First-principles data

## Sc4TiAl3 in P4/mmm
DFT (r2SCAN) results
plasma frequency ωp: 2.82 eV
rms band velocity at the Fermi level: 3.68 ×10⁵ m/s
ρ·λ: 24.2 ×10⁻¹⁶ Ω m²
spin polarization P of the electric current: -13 %

## TiNbMn in I4mm
DFT (r2SCAN) results
plasma frequency ωp: 4.78 eV
rms band velocity at the Fermi level: 3.56 ×10⁵ m/s
ρ·λ: 8.68 ×10⁻¹⁶ Ω m²
ħω_p,min: 3.91 eV
maximum Drude plasma frequency: 5.16 eV
resistivity scaling figure of merit ρλ for the best axis: 7.58 ×10⁻¹⁶ Ω m²

## Rh3B2 in R-3c
DFT (r2SCAN) results
plasma frequency ωp: 4.33 eV
rms band velocity at the Fermi level: 4.46 ×10⁵ m/s
ρ·λ: 12.4 ×10⁻¹⁶ Ω m²
ħω_p,min: 4.31 eV
maximum Drude plasma frequency: 4.37 eV
resistivity scaling figure of merit ρλ for the best axis: 12.1 ×10⁻¹⁶ Ω m²

## WCrRh6 in P-6m2
DFT (r2SCAN) results
plasma frequency ωp: 4.07 eV
rms band velocity at the Fermi level: 3.26 ×10⁵ m/s
ρ·λ: 10.5 ×10⁻¹⁶ Ω m²
ħω_p,min: 3.58 eV
maximum Drude plasma frequency: 4.30 eV
resistivity scaling figure of merit ρλ for the best axis: 9.79 ×10⁻¹⁶ Ω m²

## Y3Pt2AuIn3 in P-62m
DFT (r2SCAN) results
plasma frequency ωp: 3.90 eV
rms band velocity at the Fermi level: 5.37 ×10⁵ m/s
ρ·λ: 19.4 ×10⁻¹⁶ Ω m²
ħω_p,min: 2.87 eV
maximum Drude plasma frequency: 5.41 eV
resistivity scaling figure of merit ρλ for the best axis: 11.0 ×10⁻¹⁶ Ω m²

## HfPtSi2 in Cmcm
DFT (r2SCAN) results
plasma frequency ωp: 3.36 eV
rms band velocity at the Fermi level: 6.70 ×10⁵ m/s
ρ·λ: 31.3 ×10⁻¹⁶ Ω m²
ħω_p,min: 2.63 eV
maximum Drude plasma frequency: 3.76 eV
resistivity scaling figure of merit ρλ for the best axis: 24.9 ×10⁻¹⁶ Ω m²

## HfTi2Ni2Pd2As4 in Pm
DFT (r2SCAN) results
plasma frequency ωp: 1.02 eV
rms band velocity at the Fermi level: 2.03 ×10⁵ m/s
ρ·λ: 107 ×10⁻¹⁶ Ω m²
ħω_p,min: 0.85 eV
maximum Drude plasma frequency: 1.10 eV
resistivity scaling figure of merit ρλ for the best axis: 93.7 ×10⁻¹⁶ Ω m²

## La2PdAg in P2_1/m
DFT (r2SCAN) results
plasma frequency ωp: 3.57 eV
rms band velocity at the Fermi level: 3.81 ×10⁵ m/s
ρ·λ: 15.8 ×10⁻¹⁶ Ω m²
ħω_p,min: 3.08 eV
maximum Drude plasma frequency: 3.85 eV
resistivity scaling figure of merit ρλ for the best axis: 13.5 ×10⁻¹⁶ Ω m²

## Fe3NiSi in P213
DFT (r2SCAN) results
plasma frequency ωp: 2.76 eV
rms band velocity at the Fermi level: 2.19 ×10⁵ m/s
ρ·λ: 17.6 ×10⁻¹⁶ Ω m²
spin polarization P of the electric current: 42 %

## HfNiAl4 in Cmcm
DFT (r2SCAN) results
plasma frequency ωp: 3.33 eV
rms band velocity at the Fermi level: 4.76 ×10⁵ m/s
ρ·λ: 23.2 ×10⁻¹⁶ Ω m²
ħω_p,min: 3.23 eV
maximum Drude plasma frequency: 3.40 eV
resistivity scaling figure of merit ρλ for the best axis: 21.9 ×10⁻¹⁶ Ω m²

## EuFe2P2 in I4/mmm
DFT (r2SCAN) results
plasma frequency ωp: 0.88 eV
rms band velocity at the Fermi level: 1.67 ×10⁵ m/s
ρ·λ: 123 ×10⁻¹⁶ Ω m²
ħω_p,min: 0.73 eV
maximum Drude plasma frequency: 1.12 eV
resistivity scaling figure of merit ρλ for the best axis: 79.7 ×10⁻¹⁶ Ω m²

## Rh2PtCu in I-4m2
DFT (r2SCAN) results
plasma frequency ωp: 4.90 eV
rms band velocity at the Fermi level: 4.23 ×10⁵ m/s
ρ·λ: 10.3 ×10⁻¹⁶ Ω m²
ħω_p,min: 3.30 eV
maximum Drude plasma frequency: 5.53 eV
resistivity scaling figure of merit ρλ for the best axis: 8.82 ×10⁻¹⁶ Ω m²

## Ti6ZnGa2 in C2/m
DFT (r2SCAN) results
plasma frequency ωp: 2.75 eV
rms band velocity at the Fermi level: 2.56 ×10⁵ m/s
ρ·λ: 17.9 ×10⁻¹⁶ Ω m²
ħω_p,min: 1.48 eV
maximum Drude plasma frequency: 3.96 eV
resistivity scaling figure of merit ρλ for the best axis: 9.30 ×10⁻¹⁶ Ω m²

## CaPd3P in Aea2
DFT (r2SCAN) results
plasma frequency ωp: 2.72 eV
rms band velocity at the Fermi level: 4.15 ×10⁵ m/s
ρ·λ: 30.2 ×10⁻¹⁶ Ω m²
ħω_p,min: 2.52 eV
maximum Drude plasma frequency: 2.94 eV
resistivity scaling figure of merit ρλ for the best axis: 29.4 ×10⁻¹⁶ Ω m²

## Mg2MnTi3S8 in R-3m
DFT (r2SCAN) results
plasma frequency ωp: 1.28 eV
rms band velocity at the Fermi level: 1.93 ×10⁵ m/s
ρ·λ: 61.7 ×10⁻¹⁶ Ω m²
ħω_p,min: 0.66 eV
maximum Drude plasma frequency: 1.50 eV
resistivity scaling figure of merit ρλ for the best axis: 47.0 ×10⁻¹⁶ Ω m²

## MoRh4 in I4/m
DFT (r2SCAN) results
plasma frequency ωp: 5.39 eV
rms band velocity at the Fermi level: 3.77 ×10⁵ m/s
ρ·λ: 7.23 ×10⁻¹⁶ Ω m²
ħω_p,min: 5.20 eV
maximum Drude plasma frequency: 5.48 eV
resistivity scaling figure of merit ρλ for the best axis: 7.17 ×10⁻¹⁶ Ω m²

## CaMgZn in Cmcm
DFT (r2SCAN) results
plasma frequency ωp: 5.37 eV
rms band velocity at the Fermi level: 6.50 ×10⁵ m/s
ρ·λ: 12.2 ×10⁻¹⁶ Ω m²
ħω_p,min: 4.88 eV
maximum Drude plasma frequency: 6.12 eV
resistivity scaling figure of merit ρλ for the best axis: 10.5 ×10⁻¹⁶ Ω m²

## Ca3In3Ga in C2/m
DFT (r2SCAN) results
plasma frequency ωp: 3.15 eV
rms band velocity at the Fermi level: 4.94 ×10⁵ m/s
ρ·λ: 27.3 ×10⁻¹⁶ Ω m²
ħω_p,min: 1.66 eV
maximum Drude plasma frequency: 4.77 eV
resistivity scaling figure of merit ρλ for the best axis: 12.9 ×10⁻¹⁶ Ω m²

## CaRu6P4 in P-6m2
DFT (r2SCAN) results
plasma frequency ωp: 3.27 eV
rms band velocity at the Fermi level: 3.82 ×10⁵ m/s
ρ·λ: 18.7 ×10⁻¹⁶ Ω m²
ħω_p,min: 2.76 eV
maximum Drude plasma frequency: 4.11 eV
resistivity scaling figure of merit ρλ for the best axis: 11.4 ×10⁻¹⁶ Ω m²

## Ta3Si in I-4
DFT (r2SCAN) results
plasma frequency ωp: 1.78 eV
rms band velocity at the Fermi level: 2.05 ×10⁵ m/s
ρ·λ: 33.8 ×10⁻¹⁶ Ω m²
ħω_p,min: 1.51 eV
maximum Drude plasma frequency: 1.90 eV
resistivity scaling figure of merit ρλ for the best axis: 30.1 ×10⁻¹⁶ Ω m²

## Cu3Ta14S24 in P1
DFT (r2SCAN) results
plasma frequency ωp: 1.42 eV
rms band velocity at the Fermi level: 2.39 ×10⁵ m/s
ρ·λ: 64.1 ×10⁻¹⁶ Ω m²
ħω_p,min: 1.23 eV
maximum Drude plasma frequency: 1.68 eV
resistivity scaling figure of merit ρλ for the best axis: 46.2 ×10⁻¹⁶ Ω m²

## PdPtAuBi in F-43m
DFT (r2SCAN) results
plasma frequency ωp: 5.69 eV
rms band velocity at the Fermi level: 6.56 ×10⁵ m/s
ρ·λ: 11.1 ×10⁻¹⁶ Ω m²

## BaPd2Ge3 in Cmcm
DFT (r2SCAN) results
plasma frequency ωp: 3.30 eV
rms band velocity at the Fermi level: 4.09 ×10⁵ m/s
ρ·λ: 19.7 ×10⁻¹⁶ Ω m²
ħω_p,min: 3.09 eV
maximum Drude plasma frequency: 3.41 eV
resistivity scaling figure of merit ρλ for the best axis: 18.8 ×10⁻¹⁶ Ω m²

## LaZrSb2 in R-3m
r2SCAN+rVV10 results
plasma frequency ωp: 3.72 eV
rms band velocity at the Fermi level: 5.20 ×10⁵ m/s
ρ·λ: 19.5 ×10⁻¹⁶ Ω m²
ħω_p,min: 3.64 eV
maximum Drude plasma frequency: 3.76 eV
resistivity scaling figure of merit ρλ for the best axis: 19.1 ×10⁻¹⁶ Ω m²

## Zr2MnRu in P4/mmm
DFT (r2SCAN) results
plasma frequency ωp: 3.43 eV
rms band velocity at the Fermi level: 3.25 ×10⁵ m/s
ρ·λ: 14.9 ×10⁻¹⁶ Ω m²
ħω_p,min: 3.28 eV
maximum Drude plasma frequency: 3.70 eV
resistivity scaling figure of merit ρλ for the best axis: 13.9 ×10⁻¹⁶ Ω m²

## Nb4C2AsP in P-6m2
DFT (r2SCAN) results
plasma frequency ωp: 5.07 eV
rms band velocity at the Fermi level: 6.24 ×10⁵ m/s
ρ·λ: 12.5 ×10⁻¹⁶ Ω m²
ħω_p,min: 4.88 eV
maximum Drude plasma frequency: 5.44 eV
resistivity scaling figure of merit ρλ for the best axis: 11.5 ×10⁻¹⁶ Ω m²

## Sr3Zn2In4 in C2/m
DFT (r2SCAN) results
plasma frequency ωp: 3.31 eV
rms band velocity at the Fermi level: 5.51 ×10⁵ m/s
ρ·λ: 26.6 ×10⁻¹⁶ Ω m²
ħω_p,min: 2.78 eV
maximum Drude plasma frequency: 3.80 eV
resistivity scaling figure of merit ρλ for the best axis: 20.5 ×10⁻¹⁶ Ω m²

## Ni4Rh3Ir4 in Immm
DFT (r2SCAN) results
plasma frequency ωp: 4.26 eV
rms band velocity at the Fermi level: 2.88 ×10⁵ m/s
ρ·λ: 8.86 ×10⁻¹⁶ Ω m²
ħω_p,min: 2.67 eV
maximum Drude plasma frequency: 5.43 eV
resistivity scaling figure of merit ρλ for the best axis: 5.93 ×10⁻¹⁶ Ω m²

## Ir2Si3 in P6_3/mmc
DFT (r2SCAN) results
plasma frequency ωp: 5.86 eV
rms band velocity at the Fermi level: 8.25 ×10⁵ m/s
ρ·λ: 12.3 ×10⁻¹⁶ Ω m²
ħω_p,min: 4.34 eV
maximum Drude plasma frequency: 6.48 eV
resistivity scaling figure of merit ρλ for the best axis: 10.2 ×10⁻¹⁶ Ω m²

## BaCaAs in I4/mmm
r2SCAN+rVV10 results
plasma frequency ωp: 1.48 eV
rms band velocity at the Fermi level: 3.46 ×10⁵ m/s
ρ·λ: 80.9 ×10⁻¹⁶ Ω m²
ħω_p,min: 0.27 eV
maximum Drude plasma frequency: 1.80 eV
resistivity scaling figure of merit ρλ for the best axis: 54.7 ×10⁻¹⁶ Ω m²

## Hf2PdCu3Al2 in P3m1
DFT (r2SCAN) results
plasma frequency ωp: 3.33 eV
rms band velocity at the Fermi level: 4.68 ×10⁵ m/s
ρ·λ: 22.0 ×10⁻¹⁶ Ω m²
ħω_p,min: 2.11 eV
maximum Drude plasma frequency: 3.80 eV
resistivity scaling figure of merit ρλ for the best axis: 17.7 ×10⁻¹⁶ Ω m²

## BaW16O42(P2O7)2 in C2/m
r2SCAN+U results
plasma frequency ωp: 2.39 eV
rms band velocity at the Fermi level: 5.20 ×10⁵ m/s
ρ·λ: 48.4 ×10⁻¹⁶ Ω m²
ħω_p,min: 0.19 eV
maximum Drude plasma frequency: 3.07 eV
resistivity scaling figure of merit ρλ for the best axis: 29.2 ×10⁻¹⁶ Ω m²